When SrMg2Sb2 (P-3m1) is measured, the density is 4.2 g/cm³ (Al2CaSi2 type, X-ray density). r2SCAN+rVV10 gives trigonal SrMg$_2$Sb$_2$ in #164 a density of 4.20 g/cm³ and a cohesive energy of 3.16 eV/atom.

r2SCAN gives MgTa3H6 in P-3m1 a density of 10.74 g/cm³, an energy above competing phases of 18 meV/atom, a cohesive energy of 4.15 eV/atom and a states at Fermi level of 0.37 per eV per atom.

r2SCAN+rVV10 gives tetragonal In$_2$ZrI$_6$ in #128 a density of 5.13 g/cm³, an energy above competing phases of 30 meV/atom and a cohesive energy of 3.03 eV/atom.

When CuAsS (lautite, Pna21) is measured, the density is 4.9 g/cm³ (measured). r2SCAN gives lautite (CuAsS) in #62 a density of 4.90 g/cm³, an energy above competing phases of -13 meV/atom and a cohesive energy of 3.48 eV/atom.

In experiments on LaF3 (P-3c1), the density is 5.936 g/cm³ and the cohesive energy is 6.13 eV per atom (heats of formation). r2SCAN+rVV10 gives hexagonal lanthanum fluoride (LaF$_3$) in #194 a density of 5.99 g/cm³ and a cohesive energy of 6.26 eV/atom.

PBEsol gives tetragonal NdThOs$_3$Si$_3$ in #129 a density of 11.78 g/cm³ and a states at Fermi level of 0.57 per eV per atom.

r2SCAN gives monoclinic LaSiP$_3$ in #14 a density of 3.90 g/cm³, an energy above competing phases of 5 meV/atom and a cohesive energy of 4.62 eV/atom.

r2SCAN predicts that tetragonal HfNiOs$_2$ in #123 has a density of 17.61 g/cm³, an energy above competing phases of 222 meV/atom, a cohesive energy of 7.02 eV/atom and a states at Fermi level of 0.88 per eV per atom.

r2SCAN predicts that tetragonal BaAgGe$_3$ in #107 has a density of 6.67 g/cm³, an energy above competing phases of 46 meV/atom, a cohesive energy of 3.65 eV/atom and a states at Fermi level of 0.22 per eV per atom.

r2SCAN gives hexagonal Ti$_3$NiGa$_2$ in #187 a density of 6.23 g/cm³, an energy above competing phases of 168 meV/atom, a cohesive energy of 4.43 eV/atom and a states at Fermi level of 0.65 per eV per atom.

r2SCAN+U+rVV10 gives orthorhombic NbNCl$_2$ in #63 a density of 2.80 g/cm³.

r2SCAN+rVV10 gives rhombohedral thallium bismuth selenide (TlBiSe$_2$) in #166 a density of 8.03 g/cm³ and an energy above competing phases of -63 meV/atom.